Simulation summary

Pb2GaBiO6 [P4/mmm], on the lattice of Pb2GaVO6; DFT (PBEsol); mean nearest-neighbor separation: 2.043 Å; mean distance d_avg of the 6 nearest atoms from the Bi site: 1.958 Å
gallium(III) nitride, (0001) plane strained biaxially by +1.5%; DFT (r2SCAN); elastic strain energy: 6.955 meV per atom; average of the two in-plane principal stresses (tension taken as positive): 6.522 GPa
molybdenum ditelluride, 2D sheet, in-plane strain: +1%, biaxial; DFT (LDA); mean nearest-neighbor separation: 2.687 Å; thickness between the outermost atoms: 3.557 Å; shortest Te–X distance (X in the first shell): 2.687 Å; maximum first-shell Te–neighbour separation r_max: 2.687 Å
In₃AsSb₂ [Imm2], (001) plane strained biaxially by +1.5%; PET-OMAD-S (machine-learned potential); lowest optical phonon frequency at Γ (imaginary shown as negative): 40.14 1/cm
Sr₂SeCl₂ [Ibam]; DFT (PBE); CBM effective mass: 0.43 mₑ
YLuCl₆, 2D sheet, in-plane strain: +3%, biaxial; DFT (PBEsol); elastic strain energy: 7.070 meV per atom; mean in-plane stress (σ_xx + σ_yy)/2 (negative in compression): 0.741 N/m
NbZrV₂Si₄ [Pmm2]; DFT (PBEsol); volume: 14.8 Å³/atom
BiSbTe₃ [R3m], +1.5% [11̄00] uniaxial strain; PBE+D3(BJ); volume: 32.5 Å³/atom
AuCu₉In₂ [P3m1]; SevenNet-l3i5 (machine-learned potential); enthalpy of formation: 0.17 eV/atom
Li₂CrSe₂ [P4̄m2]; WC; total magnetic moment per atom: 0.80 Bohr magnetons per atom
In₄P₂NSb [Cm]; DFT (r2SCAN); mean distance d_avg of the 4 nearest atoms from the N site: 2.250 Å
Mo₃S₄Se₂, 2D sheet; hybrid DFT (HSE06) (remark: doubtful); electron affinity: 4.32 eV
Na3Gd3GaAs4 [P63mc]; PBE+U; cell length a: 9.506 Å; c lattice constant: 7.000 Å
AsMn₂SbO₆ [R3m], (0001) plane strained biaxially by +1.5%; DFT (PBE); average DOS within approximately ±0.2 eV of the Fermi level: 0.154 states/eV per atom; degree of spin polarisation around E_F: 100 %; largest on-site spin moment: 3.739 μ_B; elastic strain energy: 3.941 meV per atom; average of the two in-plane principal stresses (tension taken as positive): 3.364 GPa
YScInN₃ [P3m1], (0001) plane strained biaxially by +1.5%; PET-OMAD-S (machine-learned potential); volume: 12.9 Å³/atom
ordered BiSbS₁.₅Te₁.₅ [Cm], (010) plane strained biaxially by +1%; PBE+D3(BJ); orientationally averaged effective hole mass (harmonic average): 0.203 mₑ; elastic strain energy: 1.085 meV per atom; average of the two in-plane principal stresses (tension taken as positive): 0.613 GPa